First-principles data

| Crystal | Symmetry | Functional | Result |
|---|---|---|---|
| CrScSr2AsO3 | P4/nmm | DFT (r2SCAN) | Drude plasma energy ħΩ_p 1.71 eV; r.m.s. Fermi speed 2.84 ×10⁵ m/s; bulk resistivity × electron mean free path 50.5 ×10⁻¹⁶ Ω m²; ħω_p,min 0.09 eV; maximum Drude plasma frequency 2.09 eV; ρλ along the most favorable axis 33.8 ×10⁻¹⁶ Ω m² |
| SnCoFe2 | F-43m | DFT (r2SCAN) | iron 3d density of states at the Fermi energy per eV per iron atom 0.94; cobalt 3d density of states at the Fermi energy per eV per cobalt atom 1.24; tin 5s density of states at the Fermi energy per eV per tin atom 0.032; tin 5p density of states at the Fermi energy per eV per tin atom 0.25 |
| Zr4PN3 | P63/mmc | DFT (r2SCAN) | reflectivity (450 nm) 55 %; reflectivity (550 nm) 75 %; reflectivity (633 nm) 74 %; reflectivity (650 nm) 73 % |
| FeNiSb6 | C2/m | DFT (r2SCAN) | density of states at the Fermi energy including spin-orbit interaction 0.004 per eV per atom |